Computed values

ordered Mg0.5Zn0.5Se (P3m1), biaxially strained by -0.5% in the (0001) plane by HSE06@PBE => theoretical smallest direct gap 2.674 eV
rocksalt SrO, biaxially strained by +1% in the (111) plane by PET-MAD-S 1.6+D3(BJ) (machine-learned potential) => energy relative to the unstrained cell 1.809 meV/atom, mean in-plane stress, positive in tension 1.745 GPa